quartz (SiO2) [P3221], Zr diffusing interstitially, path: the lowest for long-range travel along one line, charge +2 by GGA-PBEsol (remark: the supercell may bias an open shell's anisotropy; not checked against measurements) => lowest principal value of the migration dipole tensor, P_saddle − ⟨P_ground⟩ with the ground state averaged over its orientations (positive when it dilates the lattice) -2.2 eV, middle principal value of the elastic dipole difference between the transition state and the orientational average of the ground state, positive for expansion 1.3 eV, maximum eigenvalue of the elastic dipole difference P_saddle − ⟨P_gs⟩, with ⟨ ⟩ the average over orientations (positive = expansive) 4.7 eV
zinc-blende GaAs [F-43m], As-vacancy-assisted migration of As-site P, path: the lowest for long-range travel, charge -1 by HSE06 hybrid DFT (remark: the same calculation in r2SCAN missed its lab check) => lowest principal value of the migration dipole tensor, P_saddle − ⟨P_ground⟩ with the ground state averaged over its orientations (positive when it dilates the lattice) -5.8 eV, middle principal value of the elastic dipole difference between the transition state and the orientational average of the ground state, positive for expansion 5.8 eV, maximum eigenvalue of the elastic dipole difference P_saddle − ⟨P_gs⟩, with ⟨ ⟩ the average over orientations (positive = expansive) 14.0 eV
B31 NiSi, B diffusing interstitially, path: the lowest for long-range travel along one line by RPBE (remark: a rival form or path lies close; not checked against measurements) => lowest principal value of the migration dipole tensor, P_saddle − ⟨P_ground⟩ with the ground state averaged over its orientations (positive when it dilates the lattice) -4.1 eV, middle principal value of the elastic dipole difference between the transition state and the orientational average of the ground state, positive for expansion 4.6 eV, maximum eigenvalue of the elastic dipole difference P_saddle − ⟨P_gs⟩, with ⟨ ⟩ the average over orientations (positive = expansive) 12.0 eV
fcc Al, Al-vacancy-assisted migration of Al-site Mo, path: the lowest for long-range travel by GGA-PBEsol (remark: this method missed its lab check) => lowest principal value of the migration dipole tensor, P_saddle − ⟨P_ground⟩ with the ground state averaged over its orientations (positive when it dilates the lattice) -3.6 eV, middle principal value of the elastic dipole difference between the transition state and the orientational average of the ground state, positive for expansion 1.0 eV, maximum eigenvalue of the elastic dipole difference P_saddle − ⟨P_gs⟩, with ⟨ ⟩ the average over orientations (positive = expansive) 7.0 eV
rhombohedral AlLaO3, C diffusing interstitially, path: the lowest for long-range travel within one plane, charge +4 by HSE06 hybrid DFT (remark: rough, as the host's stress is far from linear; a rival form or path lies close; depends on the cell's size; not checked against measurements) => lowest principal value of the migration dipole tensor, P_saddle − ⟨P_ground⟩ with the ground state averaged over its orientations (positive when it dilates the lattice) -12.6 eV, middle principal value of the elastic dipole difference between the transition state and the orientational average of the ground state, positive for expansion 2.5 eV, maximum eigenvalue of the elastic dipole difference P_saddle − ⟨P_gs⟩, with ⟨ ⟩ the average over orientations (positive = expansive) 24.6 eV
C [Fd-3m], Na diffusing interstitially, path: the lowest for long-range travel, charge +1 by HSE06 hybrid DFT (remark: the same calculation in r2SCAN missed its lab check) => lowest principal value of the migration dipole tensor, P_saddle − ⟨P_ground⟩ with the ground state averaged over its orientations (positive when it dilates the lattice) -28.2 eV, middle principal value of the elastic dipole difference between the transition state and the orientational average of the ground state, positive for expansion 18.3 eV, maximum eigenvalue of the elastic dipole difference P_saddle − ⟨P_gs⟩, with ⟨ ⟩ the average over orientations (positive = expansive) 18.3 eV
4H-SiC, Co diffusing interstitially, path: the lowest for long-range travel within one plane, charge 0 by GGA-PBEsol (remark: the supercell may bias an open shell's anisotropy; not checked against measurements) => lowest principal value of the migration dipole tensor, P_saddle − ⟨P_ground⟩ with the ground state averaged over its orientations (positive when it dilates the lattice) 1.2 eV, middle principal value of the elastic dipole difference between the transition state and the orientational average of the ground state, positive for expansion 7.1 eV, maximum eigenvalue of the elastic dipole difference P_saddle − ⟨P_gs⟩, with ⟨ ⟩ the average over orientations (positive = expansive) 14.6 eV
cubic In2O3, In-vacancy-assisted migration of In-site Hf, path: the lowest for long-range travel, charge -2 by GGA-PBEsol (remark: not checked against measurements) => lowest principal value of the migration dipole tensor, P_saddle − ⟨P_ground⟩ with the ground state averaged over its orientations (positive when it dilates the lattice) -12.0 eV, middle principal value of the elastic dipole difference between the transition state and the orientational average of the ground state, positive for expansion 0.4 eV, maximum eigenvalue of the elastic dipole difference P_saddle − ⟨P_gs⟩, with ⟨ ⟩ the average over orientations (positive = expansive) 3.9 eV
theta-Al2O3, Mg diffusing interstitially, path: the lowest for long-range travel along one line, charge +2 by r2SCAN meta-GGA (remark: a rival form or path lies close; not checked against measurements) => lowest principal value of the migration dipole tensor, P_saddle − ⟨P_ground⟩ with the ground state averaged over its orientations (positive when it dilates the lattice) -2.3 eV, middle principal value of the elastic dipole difference between the transition state and the orientational average of the ground state, positive for expansion 2.1 eV, maximum eigenvalue of the elastic dipole difference P_saddle − ⟨P_gs⟩, with ⟨ ⟩ the average over orientations (positive = expansive) 5.4 eV
sinoite (Si2N2O), Zn diffusing interstitially, path: the lowest for long-range travel along one line, charge 0 by r2SCAN meta-GGA (remark: not checked against measurements) => lowest principal value of the migration dipole tensor, P_saddle − ⟨P_ground⟩ with the ground state averaged over its orientations (positive when it dilates the lattice) -3.4 eV, middle principal value of the elastic dipole difference between the transition state and the orientational average of the ground state, positive for expansion 1.3 eV, maximum eigenvalue of the elastic dipole difference P_saddle − ⟨P_gs⟩, with ⟨ ⟩ the average over orientations (positive = expansive) 4.5 eV
ZrHfO4 [Pc], Ga diffusing interstitially, an ordered alloy, path: the lowest for long-range travel along one line, charge +3 by HSE06 hybrid DFT (remark: a rival form or path lies close; not checked against measurements) => lowest principal value of the migration dipole tensor, P_saddle − ⟨P_ground⟩ with the ground state averaged over its orientations (positive when it dilates the lattice) -13.3 eV, middle principal value of the elastic dipole difference between the transition state and the orientational average of the ground state, positive for expansion -4.3 eV, maximum eigenvalue of the elastic dipole difference P_saddle − ⟨P_gs⟩, with ⟨ ⟩ the average over orientations (positive = expansive) 8.6 eV
zinc-blende SiGe [F-43m], Br diffusing interstitially, an ordered alloy, path: the lowest for long-range travel, charge +1 by DD-r²SCAN (remark: a rival form or path lies close; an unconfirmed saddle; not checked against measurements) => lowest principal value of the migration dipole tensor, P_saddle − ⟨P_ground⟩ with the ground state averaged over its orientations (positive when it dilates the lattice) -4.0 eV, middle principal value of the elastic dipole difference between the transition state and the orientational average of the ground state, positive for expansion 1.6 eV, maximum eigenvalue of the elastic dipole difference P_saddle − ⟨P_gs⟩, with ⟨ ⟩ the average over orientations (positive = expansive) 8.6 eV
diamond cubic Si [Fd-3m], W diffusing interstitially, path: the lowest for long-range travel, charge 0 by r2SCAN meta-GGA (remark: a change of spin could lower the barrier; this method missed its lab check) => lowest principal value of the migration dipole tensor, P_saddle − ⟨P_ground⟩ with the ground state averaged over its orientations (positive when it dilates the lattice) 5.9 eV, middle principal value of the elastic dipole difference between the transition state and the orientational average of the ground state, positive for expansion 10.6 eV, maximum eigenvalue of the elastic dipole difference P_saddle − ⟨P_gs⟩, with ⟨ ⟩ the average over orientations (positive = expansive) 12.9 eV
fluorite-type CoSi2 [Fm-3m], Co-vacancy-assisted migration of Co-site Re, path: the lowest for long-range travel by GGA-PBEsol (remark: not checked against measurements) => lowest principal value of the migration dipole tensor, P_saddle − ⟨P_ground⟩ with the ground state averaged over its orientations (positive when it dilates the lattice) -1.5 eV, middle principal value of the elastic dipole difference between the transition state and the orientational average of the ground state, positive for expansion 4.6 eV, maximum eigenvalue of the elastic dipole difference P_saddle − ⟨P_gs⟩, with ⟨ ⟩ the average over orientations (positive = expansive) 11.2 eV
wurtzite AlN [P63mc], Ga migration by the interstitial mechanism, path: the lowest for long-range travel within one plane, charge +3 by GGA-PBEsol (remark: a rival form or path lies close; not checked against measurements) => lowest principal value of the migration dipole tensor, P_saddle − ⟨P_ground⟩ with the ground state averaged over its orientations (positive when it dilates the lattice) 2.1 eV, middle principal value of the elastic dipole difference between the transition state and the orientational average of the ground state, positive for expansion 5.7 eV, maximum eigenvalue of the elastic dipole difference P_saddle − ⟨P_gs⟩, with ⟨ ⟩ the average over orientations (positive = expansive) 12.1 eV
ferroelectric orthorhombic HfO2, Co diffusing interstitially, path: the lowest for long-range travel along one line, charge +3 by GGA-PBEsol (remark: a change of spin could lower the barrier; the supercell may bias an open shell's anisotropy; not checked against measurements) => lowest principal value of the migration dipole tensor, P_saddle − ⟨P_ground⟩ with the ground state averaged over its orientations (positive when it dilates the lattice) -9.7 eV, middle principal value of the elastic dipole difference between the transition state and the orientational average of the ground state, positive for expansion -5.0 eV, maximum eigenvalue of the elastic dipole difference P_saddle − ⟨P_gs⟩, with ⟨ ⟩ the average over orientations (positive = expansive) 10.2 eV